{"formula": "In2W3O12", "sg": "P2/c", "xc": "DFT-r2SCAN", "formation enthalpy [eV/atom]": -2.17}
{"formula": "Gd2SnSe4", "sg": "Fdd2", "xc": "DFT-r2SCAN", "density [g/cm³]": 6.09, "decomposition energy (negative if stable) [meV/atom]": 93, "cohesive energy per atom [eV/atom]": 4.63}
{"formula": "RbCaHfF7", "sg": "#63", "xc": "DFT-HSE06", "total magnetic moment per atom [μB per atom]": 0.00}
{"formula": "CsK3Se", "sg": "Pm-3m", "xc": "DFT-PBE", "formation enthalpy [eV/atom]": -0.54}
{"formula": "FeNb2O6", "sg": "#136", "xc": "DFT-PBE", "total magnetic moment per atom [μB per atom]": 0.00}
{"formula": "double perovskite Ba2ScNbO6", "sg": "#225", "xc": "DFT-r2SCAN", "electron band mass [m0]": 0.74}
{"formula": "Mn2FeO3", "sg": "#12", "xc": "r2SCAN+U", "highest magnetic moment on any atom [μ_B]": 4.24}
{"formula": "Ti2VSi4Sb2", "sg": "#63", "xc": "DFT-PBE", "volume per atom [Å³ per atom]": 16.3}
{"formula": "PbCeCl6", "sg": "#163", "xc": "r2SCAN+rVV10", "total magnetic moment per atom [μB per atom]": 0.00}
{"formula": "Mn(OH)3", "sg": "#1", "xc": "r2SCAN+U+rVV10", "formation enthalpy [eV/atom]": -1.40, "measured": "Mn(OH)3 (amorphous): formation enthalpy -212 kcal/mol (298 K)"}
{"formula": "CsAg2BS3", "sg": "Pmmn", "xc": "DFT-r2SCAN", "total magnetic moment per atom [μB per atom]": 0.00}
{"formula": "MgSn2F6", "sg": "#31", "xc": "DFT-HSE06", "calculated minimum direct band gap [eV]": 5.39}
{"formula": "Na3PO4", "sg": "#218", "xc": "DFT-r2SCAN", "density [g/cm³]": 2.66, "decomposition energy (negative if stable) [meV/atom]": 46, "cohesive energy per atom [eV/atom]": 4.57, "measured": "Na3PO4 (P-421c): cohesive energy 3550.7 kJ/mol, or 4.6 eV per atom (298 K)"}
{"formula": "TiVN2", "sg": "#141", "xc": "DFT-r2SCAN", "volume per atom [Å³ per atom]": 9.3}
{"formula": "BaPbI4", "sg": "R-3m", "xc": "vdW-DF-cx", "volume per atom [Å³ per atom]": 42.6}
{"formula": "YPtIn", "sg": "#62", "xc": "DFT-r2SCAN", "volume per atom [Å³ per atom]": 21.8}
{"formula": "Sc3RhC4", "sg": "#12", "xc": "DFT-PBE", "total magnetic moment per atom [μB per atom]": 0.00}
{"formula": "ZrAl", "sg": "#166", "xc": "DFT-r2SCAN", "volume per atom [Å³ per atom]": 19.1}
{"formula": "RbHSO4", "sg": "P1", "case": "wavelength: 532", "xc": "at 532 nm, r2SCAN carried to HSE06's gap by Miller's rule", "largest effective NLO coefficient among phase-matching directions at 532 nm [pm/V]": 0.53, "phase-matched second-harmonic figure of merit d_eff²/n³ at a fundamental wavelength of 532 nm [pm²/V²]": 0.085, "powder d_eff (λ = 532 nm) [pm/V]": 0.58, "maximum SHG coefficient d for parallel pump and harmonic polarizations at 532 nm [pm/V]": 1.01}
{"formula": "Mg2SeS", "sg": "I-42d", "xc": "HSEsol", "calculated bandgap energy [eV]": 3.89}
{"formula": "Ba2Al3Si", "sg": "#25", "xc": "DFT-r2SCAN", "total magnetic moment per atom [μB per atom]": 0.00}
{"formula": "PaOF3", "sg": "#167", "xc": "DFT-r2SCAN", "calculated bandgap energy [eV]": 3.56}
{"formula": "cubic perovskite SrSiO3", "xc": "DFT-r2SCAN", "density [g/cm³]": 5.55, "decomposition energy (negative if stable) [meV/atom]": 278, "cohesive energy per atom [eV/atom]": 5.99, "measured": "SrSiO3 (monoclinic, C2/c): density 3.65 g/cm³"}
{"formula": "Zr3TiOs3Si2", "sg": "#189", "xc": "DFT-r2SCAN", "formation enthalpy [eV/atom]": -0.77}